r2SCAN+rVV10 gives the reaction Bi(CH3)3(g) → Bi(CH3)2* + CH3* (dissociative adsorption; Bi(CH3)2 goes to the P atom and CH3 to the In atom) at two bonded surface atoms (bare In and bare P) on adsorbate-free InP(110) (slab area 1.47 nm² per cell) (remark: this method missed its lab check on barriers) an activation barrier (from the adsorbed state) of 1.31 eV, a transition-state energy (relative to the separated reactants) of 0.41 eV and a reverse barrier of 1.86 eV.

DD-PBE0 on HSE06 geometries predicts that a tin–tungsten defect pair (Sn_{Hf}–W_{Hf}) in monoclinic hafnium oxide (charge 0, spin 1, about C1 symmetry, nucleus: Hf with 7 O at 2.05 to 2.25 Å, 3.42 Å from the atom with the most spin) has a net spin on the atom (in its Voronoi cell) of 0.005 electrons.

r2SCAN+rVV10 predicts that a substrate-free GeO2 film (tetragonal rutile, P42/mnm) with (101) orientation and 6 layers of cations (2×1 slab, both faces treated alike, 1 × (2 N substituting 3 O) per face, per 46 Å² cell) (remark: not checked against measurements) has a mean cation Bader charge in cation layer 1 (counted from the surface, mean of both faces) of 2.39 e, a mean cation Bader charge in cation layer 2 (counted from the surface, mean of both faces) of 2.50 e and a mean cation Bader charge in cation layer 3 (counted from the surface, mean of both faces) of 2.59 e.

HSE06 predicts that a lithium–nitrogen defect pair (Li_{Mg}–N_{O}) in MgO (magnesium oxide) (Fm-3m) (charge 0, spin 1, about C2v symmetry, nucleus: O with 6 Mg at 2.09 to 2.14 Å, 2.92 Å from the atom with the most spin, mean of 2 alike) has a net p spin on the atom (in its PAW sphere) of 0.043 electrons.

HSE06 predicts that Mo on C's site in C (Fd-3m) (charge +1, spin 1/2, about C2v symmetry, nucleus: Mo with 12 C at 1.85 to 2.57 Å, part of the defect and with the most spin) (remark: transition-metal guests' couplings missed their lab check; the orbital term is left out, and may be large) has an isotropic ⁹⁵Mo hyperfine coupling a of 58.1 MHz and an axial ⁹⁵Mo hyperfine coupling b (A∥ = a + 2b) of 29.0 MHz.

PBE0-D3(BJ)//ωB97X-D3(BJ) gives the ligand redistribution TaHCl4(g) + AlH3(g) → TaH2Cl3(g) + AlH2Cl(g) (remark: not checked against measurements) a reaction enthalpy at 298 K of -16.5 kJ/mol.

LDA on r2SCAN+rVV10 geometries predicts that free-standing wz-GaN(0001) (bulk space group P6_3mc, thickness of 3 cation layers) (2×2 supercell, 3 OH⁻ adsorbed on the positive surface and as many H⁺ on the negative surface per 35 Å² cell) (remark: not checked against measurements; sensitive to the arrangement of H) has a vacuum level at the polarization's positive face minus that at its negative face of 0.64 eV.

HSE06 + transition-state theory with a kT/h prefactor predicts that a regular Si-O bond near the interface of HfO2/nitrided SiO2 on Si(001) (1.4 Å into the amorphous SiO2 from interface 2, the first interface of SiO2 with HfO2, total charge 0, reaction: Si-O + H2 → Si-H + H-O) (remark: one path at one site in one model; an end point may not be fully relaxed; the reactants have a lower arrangement; not checked against measurements) has a log10 of the zero-point-corrected forward rate per second (at 125 °C) of -14.4 and a log10 of the zero-point-corrected forward rate per second (at 400 °C) of -3.0.

r2SCAN+rVV10 predicts that the etch step (*O)2SiF2 + ClF3(g) → (*O)SiF3 + *OClF2 (ClF3 breaking the Si-O back bond; once the site has reacted with 1 HF) on amorphous SiO2 with 4.1 F per nm² (at the Si that starts bonded to F at 1.56, F at 1.57, O at 1.60 and O at 1.60 Å, whose 1.60 Å bond breaks, 1.45 nm² cell) (remark: one patch of a glass that a learned potential made; one site of one small amorphous model; the surface is metastable, as it has a lower form; so low a frequency is only rough) has a lower bound on the transition state's imaginary frequency of 84 cm-1.

PBEsol predicts that random substitution of aluminum by tungsten in NiAl (nickel monoaluminide) (Pm-3m) (concentration 6% on the aluminum sublattice, 2.8 per 100 sites overall) has a density of 6.63 g/cm³ and a volume change from the perfect crystal with as many sites (uncertain by 0.5 points or more) of 1.5 %.

r2SCAN+rVV10 gives one Kr atom in SnO2 (amorphous) (at one cell's bottleneck, in a ring of 5 Sn and 5 O atoms, centred 1.56 Å from the nearest atom of the undisturbed glass, closest contact Kr to O 2.45 Å, at the transition state) (remark: a learned potential made the glass; bonds of the glass change; a lower path may be missing) a Bader charge of Kr of 0.02 e, a largest displacement of an atom of the glass of 1.13 Å, a strain energy of the glass of 2.50 eV and a strain energy that stays once the gas is removed of 0.04 eV.

HSE06 on r2SCAN geometries predicts that the 60 Ga atoms in amorphous Ga-Zn oxide (Ga:Zn = 5:1) (defect-free, quenched sample 8) (remark: such values missed their lab check; a learned potential made the glass) has a mean size of the quadrupole coupling C_Q of ⁷¹Ga (over all) of 15.8 MHz, a mean size of the quadrupole coupling C_Q of ⁷¹Ga (over the 33 bonded to 4 O) of 15.8 MHz and a mean size of the quadrupole coupling C_Q of ⁷¹Ga (over the 25 bonded to 5 O) of 15.7 MHz.